Computed values

Formula, Method, RA product [fΩ m²]
Cu Σ5(210) grain boundary with C at both interstitial site 2 and the loose substitutional site, "LDA (SIESTA, on a learned potential's structure, single-ζ)", 1.482
(101̄1) grain boundary in Ru with interstitial S at site 1 and substitutional S at the tight site, "r²SCAN (CP2K, on a learned potential's structure)", 1.299
(101̄1) grain boundary in ruthenium with oxygen occupying interstice 1 and replacing the host atom at the spacious site, "LDA (CP2K, on a learned potential's structure)", 0.9414
Σ5(210) grain boundary in copper with sulfur replacing the host atom at the small-volume site, "LDA (SIESTA, on a learned potential's structure, single-ζ)", 0.8296
(101̄3) Ru GB with C solute in interstitial void 1, "LDA (SIESTA, unrelaxed, basis: double-ζ polarised, mesh ang: 28, transmission mesh ang: 130)", 0.3476
Σ = 13 (320) molybdenum grain boundary with one S atom in place of the loosely packed Mo atom and another in place of the tightly packed one, "LDA (SIESTA, on a learned potential's structure, basis: double-ζ polarised, mesh ang: 28, transmission mesh ang: 130)", 0.94
"a Σ5 twist (100) grain boundary in Mo, second form", "LDA (SIESTA, on a learned potential's structure, single-ζ)", 0.7436
Σ19 grain boundary on the (116) plane of molybdenum with oxygen in interstitial hole 2, "LDA (SIESTA, on a learned potential's structure, basis: double-ζ polarised, transmission mesh ang: 130)", 0.8767